{"compound": "monoclinic Au8 In1", "space_group": "C2/m", "system": "(100) facet, d_slab = 17.2 Å", "method": "LDA", "remark": "doubtful: it includes the strain energy of another functional's geometry", "surface energy [J/m2]": 1.64}
{"compound": "rhombohedral As1 Cd1 In1 S1", "space_group": "R3m", "system": "(11-20) facet, d_slab = 10.6 Å", "method": "HISS", "remark": "doubtful: it includes the strain energy of another functional's geometry", "surface energy [J/m2]": 0.51}
{"compound": "tetragonal Ag2 B1 Ga1 S4", "space_group": "I-4", "system": "(100) facet, d_slab = 5.5 Å", "method": "PBEsol", "surface energy [J/m2]": 0.52}
{"compound": "Na2Fe2OSe2", "space_group": "I4/mmm", "system": "(100) surface, 8.0 Å film", "method": "PBEsol", "surface energy [J/m2]": 0.55}
{"compound": "CaCuO2", "space_group": "Cmmm", "system": "(110) surface, 8.1 Å film", "method": "AM05", "remark": "doubtful: it includes the strain energy of another functional's geometry", "surface energy [J/m2]": 1.25}
{"compound": "In6Al7", "space_group": "R-3m", "system": "(10-11) surface, 4.8 Å film", "method": "mBEEF", "remark": "doubtful: it includes the strain energy of another functional's geometry", "surface energy [J/m2]": 0.62}
{"compound": "tetragonal Bi1 S4 Sr3", "space_group": "I4/mmm", "system": "(100) facet, d_slab = 15.0 Å", "method": "r2SCAN", "surface energy [J/m2]": 0.35}
{"compound": "BaNiSnGe2", "space_group": "I4mm", "system": "(100) surface, 4.6 Å film", "method": "PBEsol", "surface energy [J/m2]": 0.78}
{"compound": "LaRhGe", "space_group": "C2/m", "system": "(001) surface, 5.2 Å film", "method": "r2SCAN+SOC", "remark": "doubtful: it includes the strain energy of another functional's geometry", "surface energy [J/m2]": 0.84}
{"compound": "orthorhombic Pt1 Ta1", "space_group": "Pmma", "system": "(001) facet, d_slab = 19.9 Å", "method": "r2SCAN+SOC", "surface energy [J/m2]": 2.48}
{"compound": "tetragonal Cu3 Ni4 Zn1", "space_group": "I4/mmm", "system": "(100) facet, d_slab = 7.9 Å", "method": "PBEsol", "surface energy [J/m2]": 2.03}
{"compound": "monoclinic Hf3 N6 Ta1 Ti2", "space_group": "C2/m", "system": "(010) facet, d_slab = 9.3 Å", "method": "PET-MAD-S 1.6 (machine-learned potential)", "surface energy [J/m2]": 2.78}
{"compound": "hexagonal La1 Mg3", "space_group": "P6_3/mmc", "system": "(0001) facet, d_slab = 7.9 Å", "method": "PBEsol", "surface energy [J/m2]": 0.81}
{"compound": "cubic Sm1 Tl3", "space_group": "Pm-3m", "system": "(111) facet, d_slab = 8.2 Å", "method": "PBEsol", "surface energy [J/m2]": 0.64}
{"compound": "trigonal B1 Mg2", "space_group": "P-3m1", "system": "(11-20) facet, d_slab = 9.4 Å", "method": "rVV10", "remark": "doubtful: it includes the strain energy of another functional's geometry", "surface energy [J/m2]": 1.19}
{"compound": "Mg6Ga2N", "space_group": "Fm-3m", "system": "(111) surface, 5.0 Å film", "method": "HSE06", "remark": "doubtful: it includes the strain energy of another functional's geometry", "surface energy [J/m2]": 0.69}
{"compound": "monoclinic Co2 Sn3 Y3", "space_group": "C2/m", "system": "(010) facet, d_slab = 6.5 Å", "method": "HSE06", "remark": "doubtful: it includes the strain energy of another functional's geometry", "surface energy [J/m2]": 1.55}
{"compound": "tetragonal Al3 Ni2 Ru3 Ti2", "space_group": "P4mm", "system": "(110) facet, d_slab = 4.3 Å", "method": "r2SCAN", "surface energy [J/m2]": 2.25}
{"compound": "hexagonal Cu3 Mg3 Y1", "space_group": "P6_3/m", "system": "(0001) facet, d_slab = 8.7 Å", "method": "PBEsol", "surface energy [J/m2]": 1.06}
{"compound": "Cd3Hg2STe4", "space_group": "P1", "system": "(010) surface, 4.5 Å film", "method": "HSE06", "surface energy [J/m2]": 0.15}
{"compound": "NbV2", "space_group": "P63/mmc", "system": "(10-10) surface, 13.1 Å film", "method": "r2SCAN+SOC", "remark": "doubtful: it includes the strain energy of another functional's geometry", "surface energy [J/m2]": 2.73}
{"compound": "chalcopyrite AgGaS2", "system": "(110) facet, d_slab = 16.0 Å", "method": "r2SCAN", "remark": "doubtful: it includes the strain energy of another functional's geometry", "surface energy [J/m2]": 0.44}
{"compound": "Mg5Au4Ge", "space_group": "P4/mmm", "system": "(110) surface, 9.2 Å film", "method": "MACE-MPA-0 (machine-learned potential)", "surface energy [J/m2]": 0.68}
{"compound": "tetragonal Hf1 Ni1 Ru1 Si2", "space_group": "I-4m2", "system": "(100) facet, d_slab = 5.7 Å", "method": "r2SCAN+rVV10", "remark": "doubtful: it includes the strain energy of another functional's geometry", "surface energy [J/m2]": 2.72}